DFT results

r2SCAN predicts that the (100) surface plane of monoclinic Bi3Pt2Sb [P2_1] has an E_vac − EF of 4.26 eV.
r2SCAN gives the (100) surface of MnGa2 [P4/mmm] an E_vac − EF of 4.20 eV.
r2SCAN predicts that the (211) surface plane of G-phase Al12Mn has an E_vac − EF of 4.23 eV.
r2SCAN gives the (110) surface of Pa [I4/mmm] an E_vac − EF of 3.54 eV.
r2SCAN gives the (210) surface of NbNiSi [Pnma] (no spin) an E_vac − EF of 4.60 eV.
r²SCAN+rVV10 gives the (001) surface plane of orthorhombic Bi2RhLa5 [Pnma] an E_vac − EF of 2.80 eV.
LDA predicts that the (001) surface of Ba3O [Cmme] has an E_vac − EF of 2.51 eV.
r²SCAN+rVV10 predicts that the (101) surface plane of tetragonal AuPrSb2 [P4/nmm] has an E_vac − EF of 4.43 eV.
r2SCAN predicts that the (100) surface plane of monoclinic IrS4 [P2_1/c] has an E_vac − EF of 5.89 eV.
r²SCAN+rVV10 predicts that the (110) surface plane of tetragonal Ag2Sc [I4/mmm] has an E_vac − EF of 4.17 eV.
r2SCAN gives the (100) surface plane of L21 SnFeCo2 an E_vac − EF of 4.34 eV.
r²SCAN+rVV10 gives the (10-12) surface plane of C14 Ru2Y an E_vac − EF of 3.50 eV.
r2SCAN gives the (10-17) surface of HfNi6Si4 [R-3m] an E_vac − EF of 4.64 eV.
r2SCAN predicts that the (130) surface plane of orthorhombic Hf3CBi [Cmcm] has an E_vac − EF of 3.89 eV.
RPBE predicts that the (107) surface plane of tetragonal Ag4Cu3 [I4/mmm] has an E_vac − EF of 4.31 eV.
r2SCAN gives the (20-1) surface plane of monoclinic SnRh2Ba2 [C2/c] an E_vac − EF of 2.63 eV.
r²SCAN+rVV10 gives the (10-2) surface of Zr24P8H [P2] an E_vac − EF of 3.60 eV.
r2SCAN gives the (10-12) surface plane of hexagonal Ti3SiN2 [P6_3/mmc] an E_vac − EF of 3.50 eV.
r2SCAN predicts that the (12-32) surface plane of rhombohedral Rh3Lu2Ge [R-3m] has an E_vac − EF of 3.84 eV.
r2SCAN gives the (221) surface plane of CsCl-type AlPd an E_vac − EF of 4.61 eV.
r2SCAN gives the (001) surface plane of tetragonal Rh2CaP2 [I4/mmm] an E_vac − EF of 2.53 eV.
r2SCAN predicts that the (221) surface plane of NaTl-type ZnLi has an E_vac − EF of 3.11 eV.
r2SCAN gives the (111) surface plane of tetragonal Pt6MnTa [P4/mmm] an E_vac − EF of 4.98 eV.
r2SCAN gives the (111) surface plane of orthorhombic CuY2S [Cmcm] an E_vac − EF of 2.95 eV.